Simulation summary

Q: What does HSE give for a La substitutional on Dy (La_Dy) in dysprosium oxide (Dy₂O₃) [Ia3̄] (Wyckoff 8a site, 6-fold coordinated by O, mean neighbour distance 2.28 Å) (remark: this charge state isn't settled)?
A: The distance from the La atom to its nearest neighbour, O (charge +1) is 2.34 Å, the displacement of the La atom from the lattice site (charge +1) is 0.03 Å, the distance from the La atom to its nearest neighbour, O (charge 0) is 2.37 Å, the displacement of the La atom from the lattice site (charge 0) is 0.00 Å, the distance from the La atom to its nearest neighbour, O (charge -1) is 2.38 Å and the displacement of the La atom from the lattice site (charge -1) is 0.14 Å.

Task: estimate the ωB97M-V//ωB97X-D3(BJ) result for the gas-phase dissociative ionization e⁻ + GeCl3(NSi2H6) → GeCl3⁺ + NSi2H6 + 2 e⁻ (remark: not checked against measurements).
Answer: thermochemical threshold energy at 0 K 12.30 eV

Task: estimate the PBEsol ΔSCF on r²SCAN+rVV10 geometries result for an F atom (bonded to 2 Al of the surface) of reacted PF5 (split into F4HOP (with OH from the slab, with no bond to the surface) and F (on Al)) on hydroxylated α-Al2O3(0001), with 15.3 bridging OH per nm² (coverage 0.73 per nm²) (remark: not checked against measurements; other products may be lower).
Answer: core-level F 1s binding-energy shift (relative to F bonded to P in gaseous PF5, the mean over its unlike such atoms) -5.32 eV

Task: estimate the r²SCAN+rVV10 result for P21/c HfO₂ with 12.5% of the cations replaced by La and 12.5% by Ta (relaxed lattice parameters and positions (zero stress), one Hf₂₄La₄Ta₄O₆₄ SQS, no configurational averaging) (remark: not checked against measurements).
Answer: Hill bulk modulus 142 GPa and Hill shear modulus 87 GPa

Task: estimate the GGA-PBEsol result for Sc-substituted polar orthorhombic ZrO₂ with Sc on 6.25% of cation sites and 1.56% of the O sites vacant to compensate it (relaxed lattice parameters and positions (zero stress), one Zr₃₀Sc₂O₆₃ SQS, no configurational averaging) (remark: not checked against measurements).
Answer: lattice constant a 5.246 Å, lattice constant b 5.050 Å and lattice constant c 5.081 Å

Q: What does RPBE give for a single C adatom on bare β-Mo2N(001) (remark: the same calculation in r2SCAN+rVV10 missed its lab check on barriers)?
A: The hopping diffusion barrier in the easiest direction is 2.446 eV.

Q: What does LAK + Boltzmann transport give for Ta/NiAl(110) (thin melt-quenched Ta on a substrate of CsCl type) (layer loading 26 atoms per square nanometre, mean of 2 model structures, 93 Å² cell in plane) (remark: the same calculation in r2SCAN missed its lab check on pure metals; a learned potential made the layer; so thin a layer can crystallize, which makes the result depend on the cell)?
A: The diffuseness 1 - p of electron scattering (share of drift momentum lost, 0 if specular) is 0.665, the added resistivity times thickness per surface of a thick film (averaged over current directions) is 9.25 μΩ cm nm, the added resistivity times thickness per surface of a thick film (current along [001]) is 5.44 μΩ cm nm and the added resistivity times thickness per surface of a thick film (current along [1-10]) is 13.08 μΩ cm nm.

Task: estimate the G0W0@r²SCAN + r²SCAN relaxation energies result for a W substitutional on Hf (W_Hf) in ordered Hf₀.₅Zr₀.₅O₂ [Cmmm] (remark: spin-orbit coupling matters here, and is left out; less sure for a partly filled d or f shell; the host's gap may be too narrow; not converged with the cell's size; not checked against measurements).
Answer: transition level above valence band (+2/+1) 3.07 eV

Q: What does B2GP-PLYP-D3(BJ)//ωB97X-D3(BJ) give for the gas-phase EI fragmentation pathway Re(OH)₄ + e⁻ → [Re(OH)₃]⁺ + OH + 2e⁻ (remark: not checked against measurements; a ground state's spin is unsure)?
A: The thermochemical threshold energy at 0 K is 10.94 eV.

Task: estimate the RPBE//rev-vdW-DF2 result for the elementary step OOH* + * → OH* + O* on Cu(111) (remark: not checked against measurements).
Answer: reaction energy (each species adsorbed separately) -2.35 eV

Task: estimate the r²SCAN result for an In atom (bonded to 6 O; 3.72 Å from the defect) at an O vacancy (charge +2; the missing O was bonded to 2 Ga and 1 Zn; nearest metals Zn at 1.6 Å, Ga at 2.4 Å, Ga at 2.7 Å, Zn at 3.5 Å and Ga at 3.5 Å) in amorphous In-Ga-Zn oxide (In:Ga:Zn = 2:3:1) (remark: such values missed their lab check, which had only other elements; a learned potential made the glass).
Answer: quadrupole coupling C_Q of ¹¹⁵In 175 MHz and field-gradient asymmetry η 0.16

Q: What does transition-state theory on rev-vdW-DF2//r²SCAN+rVV10 give for the reaction MoO2Br2 → MoO2Br* + Br* on amorphous WO3 with 4.1 OH per nm² (a model of tungsten's native oxide) (1.46 nm² cell, gas at 10 Pa) (remark: this method missed its lab check on sticking probabilities; a lower path may exist; a structure isn't fully relaxed; one patch of a glass that a learned potential made; the product can fall back, so it assumes a further step that takes 1 s; the saddle may be that of another motion; with estimated vibrations)?
A: The log10 of the net rate per site in s⁻¹, ignoring competing reactions (150 °C) is -9.0, the log10 of the net rate per site in s⁻¹, ignoring competing reactions (250 °C) is -10.0, the log10 of the net rate per site in s⁻¹, ignoring competing reactions (350 °C) is -10.7 and the log10 of the net rate per site in s⁻¹, ignoring competing reactions (450 °C) is -11.2.

Task: estimate the HSE06 (relaxed in HSE06) result for interstitial H in amorphous In-Ga-Zn-O with an In:Ga:Zn atomic ratio of 1:4:1 (per-site values, averaged) (remark: a learned potential made the glass; not checked against measurements; in r2SCAN it would probably ionise first at some sites).
Answer: lowest single-hop barrier (charge -1, H moves among the metals) 0.90 eV

Q: What does B3LYP-D4/C-PCM with no outer waters give for the neutral complex [Zn(SO₄)(H₂O)₅] in water (octahedral, singlet, ligand bound by 1 sulfuryl O; ligand, in any protonation state: sulfate)?
A: The highest harmonic wavenumber is 3828 cm-1.

Q: What does RPBE//rev-vdW-DF2 give for the reaction CH2C(C)CH2* → CH2CC* + CH2* on Al-terminated Al3Ta(110)?
A: The activation barrier from the adsorbed reactant is 1.47 eV.

Task: estimate the r²SCAN result for one F atom captured by the Si monovacancy in titanium disilicide (TiSi₂) [Fddd] (remark: not checked against measurements).
Answer: log10 of the vacancies per host atom needed to trap half of the F (100 °C) -41.2, log10 of the vacancies per host atom needed to trap half of the F (400 °C) -23.0 and log10 of the vacancies per host atom needed to trap half of the F (800 °C) -14.6

Q: What does DD-RSH-CAM give for a Ba substitutional on In (Ba_In) in bixbyite indium oxide [Ia3̄] (Wyckoff 8a site, 6-fold coordinated by O, mean neighbour distance 2.18 Å)?
A: The distance from the Ba atom to its nearest neighbour, O (charge -1) is 2.51 Å and the displacement of the Ba atom from the lattice site (charge -1) is 0.24 Å.

Q: What does PBEsol ΔSCF on r²SCAN+rVV10 geometries give for a C atom (bonded to H and 2 C; one of 2 alike) of intact adsorbed MgCp2 on Ru(0001) (clean surface) (coverage 0.99 × 10¹⁴ cm⁻²) (remark: its lab check passed, but had no case like this; partly dissociated, with a bond stretched by over 18%)?
A: The core-level C 1s binding energy (from the Fermi level, calibrated to one measured line) is 284.38 eV.

Task: estimate the r²SCAN on r²SCAN+rVV10 geometries result for one NO molecule in fluorinated silicate glass (SiOF) containing 7 at.% F (Si₃₆F₈O₆₈ cell) (deepest energy well in a single cell, centered 3.12 Å from the closest atom of the undisturbed matrix, with a closest contact of 2.91 Å between N and O) (remark: not checked against measurements; the glass is a bond-switching model; the search can miss sites where the gas takes an electron or reacts).
Answer: solution energy (from the free gas, negative if bound) -0.14 eV

Q: What does r²SCAN give for the coherent twin boundary on (112) in Nb [Im-3m] (after sliding sideways from the ideal structure, under 3% tensile strain along the plane's normal, counting the work against that constant stress) (remark: rough)?
A: The expansion normal to the fault is 0.02 Å.

Task: estimate the r²SCAN result for an H atom (of a hydroxyl; nearest O at 0.984 and 1.59 Å; its O has Ga at 1.87 Å (which has 5 O), In at 2.18 Å (6 O)) at interstitial H (charge +1; as a hydroxyl; nearest metals Ga at 2.5 Å, Ga at 2.6 Å, In at 2.7 Å, Ga at 2.7 Å and In at 2.9 Å) in amorphous In-Ga oxide (In:Ga = 1:2) (remark: such values missed their lab check, which had only other elements; a learned potential made the glass; includes a lasting rearrangement of the glass).
Answer: quadrupole coupling C_Q of ²H 0.224 MHz and field-gradient asymmetry η 0.12

Task: estimate the HSE06 on r²SCAN geometries result for an extra Ru atom in amorphous Si3N4 (charge +4, Fermi level at mid-gap, mean over cells' lowest sites) (remark: not checked against measurements; a learned potential made the glass; charge or spin leaves the guest in some cells; an electronic state is unsure; the guest binds to a flaw of the glass in some cells).
Answer: solution energy (against a free Ru atom) 2.28 eV

Task: estimate the r²SCAN result for an O atom (bonded to 3 In; 2.82 Å from the defect) at an O vacancy holding one H (charge -1; as H on metal; the missing O was bonded to 3 In and 1 Zn; nearest metals In at 2.0 Å, In at 2.1 Å, Zn at 2.3 Å, In at 2.5 Å and Zn at 3.3 Å) in amorphous In-Ga-Zn oxide (In:Ga:Zn = 2:1:1) (remark: such values missed their lab check; a learned potential made the glass; it may ionize in a larger cell; metals trap two of the electrons, and in HSE06 such forms are almost never as stable as charge +1; includes a lasting rearrangement of the glass).
Answer: quadrupole coupling C_Q of ¹⁷O 5.36 MHz and field-gradient asymmetry η 0.58

Q: What does optB88-vdW//rev-vdW-DF2 give for Si2Cl6 adsorbed on Si-terminated HfSi(210) (axes b < c < a) (remark: the same calculation in rev-vdW-DF2 missed its lab check; a pose with a barely broken bond is lower; some starts fell apart, so it may be short-lived)?
A: The adsorption energy (negative if bound) is -1.66 eV and the formation energy (against HCl(g), SiH4(g) and H2(g)) is -6.57 eV.